Computed values

According to r2SCAN+rVV10, PaI4Cl (space group No. 87) has a VBM-referenced center of mass of the occupied Cl 3p partial DOS of -3.75 eV.
According to r2SCAN+rVV10, USCl9 (space group No. 19) has a VBM-referenced center of mass of the occupied Cl 3p partial DOS of -2.64 eV.
At the r2SCAN+rVV10 level, Tl3AcBi2Te6 (space group C2/m) shows a VBM-referenced center of mass of the occupied Te 5p partial DOS of -1.98 eV.
According to r2SCAN+U, Na2MnNpCl8 (space group No. 10) has a VBM-referenced center of mass of the occupied Cl 3p partial DOS of -2.28 eV.
According to r2SCAN+rVV10, RbLaSe2 (space group No. 166) has a VBM-referenced center of mass of the occupied Se 4p partial DOS of -1.01 eV.
According to r2SCAN+rVV10, BaCu2SiSe3S (space group No. 1) has a VBM-referenced center of mass of the occupied Se 4p partial DOS of -3.54 eV, a 3p orbital population per S atom (occupied states) of 4.9 and a VBM-referenced center of mass of the occupied S 3p partial DOS of -3.71 eV.
According to r2SCAN+rVV10, SbICl4 (space group No. 1) has a VBM-referenced center of mass of the occupied Cl 3p partial DOS of -2.54 eV.
At the r2SCAN+rVV10 level, BaY2PdSe4 (space group No. 63) shows a VBM-referenced center of mass of the occupied Se 4p partial DOS of -3.43 eV.